Computed values

According to r²SCAN, ordered MgSe0.2S0.8 [R-3m] (remark: no self-trapped carrier was found) has a hole self-trapping energy of 0.00 eV.
At the r²SCAN level, Sc2TiO5 [Cmcm] shows a hole self-trapping energy of 0.581 eV and a depth of the self-trapped hole's level of 1.92 eV.
According to r²SCAN, K2ZnGeH(SH)S3 [P-1] has a hole self-trapping energy of 0.39 eV and a depth of the self-trapped hole's level of 1.63 eV.
According to r²SCAN, Ba3Zr2O7 [I4/mmm] has a hole self-trapping energy of 0.53 eV and a depth of the self-trapped hole's level of 1.59 eV.
According to r²SCAN, kesterite-type Cu2ZnSiTe4 (remark: no self-trapped carrier was found) has a hole self-trapping energy of 0.00 eV.
At the r²SCAN level, Mg2Ge3O8 [P4_332] shows a hole self-trapping energy of 0.897 eV and a depth of the self-trapped hole's level of 2.23 eV.
According to r²SCAN, zincblende MgS has a hole self-trapping energy of 0.22 eV and a depth of the self-trapped hole's level of 0.94 eV.
At the r²SCAN level, Ga3SiCN3 [P3m1] (remark: no self-trapped carrier was found) shows a hole self-trapping energy of 0.00 eV.
According to r2SCAN+rVV10, Na2AgAl3(P2S6)3 [C2] has a hole self-trapping energy of 0.23 eV and a depth of the self-trapped hole's level of 0.57 eV.
At the r2SCAN+rVV10 level, Tl2HfTe3 [P2_1/m] (remark: no self-trapped carrier was found) shows a hole self-trapping energy of 0.00 eV.
According to r2SCAN+rVV10, Ag2CdSiTe4 [I-42m] (remark: no self-trapped carrier was found) has a hole self-trapping energy of 0.00 eV.
At the r2SCAN+rVV10 level, LiInTeSe [Cc] (remark: no self-trapped carrier was found) shows a hole self-trapping energy of 0.00 eV.
According to r²SCAN, Cu2InBSe4 [I-42m] (remark: no self-trapped carrier was found) has a hole self-trapping energy of 0.00 eV.
At the r²SCAN level, dreyerite (BiVO4) (remark: no self-trapped carrier was found) shows a hole self-trapping energy of 0.00 eV.
According to r2SCAN+rVV10, Be2GeSiN4 [I-4] (remark: no self-trapped carrier was found) has a hole self-trapping energy of 0.00 eV.
According to r²SCAN, Tl3TaSe4 [I-43m] (remark: no self-trapped carrier was found) has a hole self-trapping energy of 0.00 eV.